Calculated properties

At the MS-B86bl level, a neutral In vacancy (6-fold site) in Pd3In2S2 [R-3m] (28-atom cell) shows a density of states within about 0.4 eV of the Fermi level of 0.413 states/eV per atom.

According to rMS-RPBEl, VSe2 [C2/m, no. 12] (remark: doubtful: it includes the strain energy of another functional's geometry) has an energy of formation of -0.6 eV per atom.

At the r²SCAN level, the (010) In3Al2N3P2 surface [Cm, no. 8] (7.2 Å thick layer) shows an electron affinity of 4.1 eV.

At the LDA level, Te-site Sb in YAsTe [Pnma, no. 62] (sublattice concentration 1/8) (remark: doubtful) shows a substitution energy of 1.3 eV.

At the GGA-PBEsol level, Cu4ZnHgGe2S2Se6 [Cm, no. 8] shows an energy of formation of -0.3 eV per atom.

At the r2SCAN+rVV10 level, the (001) surface of KGaSe2 [C2/c] (16.1 Å film) shows a surface energy of 0.4 J/m².

According to PET-MAD-S 1.6 (machine-learned potential), the (010) ZrWMoN2 surface [Cc, no. 9] (7.8 Å thick layer) has a surface energy of 2.6 J/m².

According to LDA, Li4Ba2SrCaBi4 [C2/m, no. 12] has an elastic Debye temperature of 231.2 K.

According to MACE-MPA-0 (machine-learned potential), neutral antisite Cu on the Mg sublattice in Mg3Y3AuAgCu [P3, no. 143] (relative to the pure elements, supercell of 27 atoms) has a defect formation energy of 0.3 eV.

At the SevenNet-0 (machine-learned potential) level, MnFe2PdNi2 [P4/mmm] shows a shear modulus (Hill average) of 56.57 GPa, a Young's modulus (Hill average) of 148.6 GPa, an elastic constant C11 of 189.0 GPa, an elastic constant C12 of 44.08 GPa, an elastic constant C13 of 133.7 GPa and an elastic constant C33 of 347.9 GPa.

According to r²SCAN, PtAg2Hg2Cu3 [Pmmm, no. 47] has a density of states within about 0.4 eV of the Fermi level of 0.292 states/eV per atom.

At the r²SCAN level, K4Pd2Te3Se [Cm] shows a bulk modulus of 25 GPa.

At the r²SCAN level, a slab model of the (010) surface of CaZr5N6 (slab thickness ca. 15 Å, Miller indices {110} in the underlying cubic lattice, As substitution at the outermost N positions) shows a density of states within about 0.2 eV of the Fermi level of 0.368 states/eV per atom.

At the SCAN+rVV10 level, a neutral Li interstitial in Ga4AlP4As [I-4] (30-atom cell, from the pure elements) (remark: doubtful: it includes the strain energy of another functional's geometry) shows a defect formation energy of 0.6 eV.

At the LDA level, TiNbRh6In4 [I4/mmm, no. 139] shows a density of states within about 0.4 eV of the Fermi level of 0.760 states/eV per atom.

At the HSE06 level, the (100) Cs2RbMnO4 surface [Imm2, no. 44] (12.5 Å thick layer) shows an electron affinity of 1.5 eV.

At the HISS level, SrCa4S5 [C2/m, no. 12] shows a calculated band gap of 3.9 eV.

At the rev-vdW-DF2 level, Ti5Si [R32, no. 155] shows a density of states within about 0.4 eV of the Fermi level of 1.023 states/eV per atom.

According to MS-PBEl, the (100) WRhPt surface [I4mm, no. 107] (4.1 Å thick layer) has a density of states within about 0.2 eV of the Fermi level of 0.958 states/eV per atom.

At the GGA-PBEsol level, double perovskite MgLa2GeO6 shows a lattice constant a of 5.512 Å and a lattice constant c of 13.26 Å.

At the revPBE0 level, MgHgO2 [R-3m] shows an elastic constant C44 of 5.71 GPa and a Poisson's ratio (Hill average) of 0.357.

At the BEEF-vdW level, the (10-11) surface of Pt2NiIn4 [R-3m] (10.9 Å film) shows a work function of 4.2 eV.

According to vdW-DF3-opt2, the (001) Pt5Cu6Zn surface [Immm, no. 71] (11.4 Å thick layer) has a work function of 5.5 eV.

According to optB88-vdW, Fe-site Bi in L12 Fe3Ge (doped with 16.7% bismuth) has a density of states within about 0.4 eV of the Fermi level of 1.180 states/eV per atom, a spin polarisation near the Fermi level of -19.08 %, a net spin moment of the cell of 6.881 μB and a largest spin moment on one atom of 2.540 μB.

According to HSE06, the (10-10) Hf2TlC MAX phase surface (11.5 Å thick layer) has a work function of 3.5 eV.

According to MACE-MPA-0 (machine-learned potential), Hf3C2O [C2/m, no. 12] (remark: without LO-TO splitting) has a top optical phonon of 564 cm⁻¹.

At the r²SCAN level, a neutral vacant Ti site (6-fold site) in Ti3GeN2 [P63/mmc, no. 194] (48-atom host supercell) shows a mean outward shift of the defect site's first shell of neighbours of 0.080 Å and a largest shift of a host atom of 0.098 Å.

At the PET-OMAD-S (machine-learned potential) level, W-site Nb in WAs2 [C2/m, no. 12] (sublattice concentration 1/12) shows a substitution energy of -1.5 eV.

At the HSE06 level, the (101) surface of Ta4NbMo5 [P4/mmm] (9.4 Å film) (remark: doubtful: it includes the strain energy of another functional's geometry) shows a surface energy of 3.4 J/m².

At the GGA-PBEsol level, a neutral Te-on-Rh antisite in KRhTe2 [R-3m] (28-atom cell, from the pure elements) shows a defect formation energy of 1.9 eV.

At the HSE06 level, the (11-20) CuGeAsS surface [R3m, no. 160] (7.6 Å thick layer) (remark: doubtful: it includes the strain energy of another functional's geometry) shows a surface energy of 0.6 J/m².

At the LDA level, the (10-10) La2Sc surface [R32, no. 155] (7.1 Å thick layer) shows a work function of 3.0 eV.